V6ReSi (Pm-3) by r2SCAN -> V/N 13.2 Å³/atom
Mn2Ir3(CN)7 (Cm, monoclinic) by r2SCAN -> V/N 13.9 Å³/atom
CsCr2S2 (I4/mmm) by PBE -> V/N 22.1 Å³/atom
BiHgOS (C2/m, monoclinic) by r2SCAN+D4 -> V/N 21.0 Å³/atom
Rb2MoS3 (Cmcm) by r2SCAN+rVV10 -> V/N 28.0 Å³/atom
VO(PO4)·H2O (P21, monoclinic) by r2SCAN+D4 -> V/N 11.3 Å³/atom
PtGa2WO6 (Cmmm, orthorhombic) by r2SCAN -> V/N 10.3 Å³/atom
LaSnAsP (P4/nmm), no spin by r2SCAN -> V/N 27.3 Å³/atom